When Br₂CsLi in P4/nmm is calculated with r2SCAN+rVV10, the magnetization M is 0.00 μ_B/atom.
We ran r²SCAN on MgZnCl4 in I-4 and found that its magnetization M is 0.00 μ_B/atom.
When Au₂InLu in Fm-3m is calculated with r²SCAN, the magnetization M is 0.00 μ_B/atom.
When Cu₂Pt₁₃Zn₅ in P2/m is calculated with r²SCAN, the magnetization M is 0.00 μ_B/atom.
We ran r²SCAN on IrPtSi₃ in P-3m1 and found that its magnetization M is 0.00 μ_B/atom.
When Al₆CaCsSi₂ in P4/mmm is calculated with PBE, the magnetization M is 0.00 μ_B/atom.
When AlGeLa in I4₁md is calculated with PBE, the magnetization M is 0.00 μ_B/atom.
We ran r²SCAN on ZrIn3 in I4/mmm and found that its magnetization M is 0.00 μ_B/atom.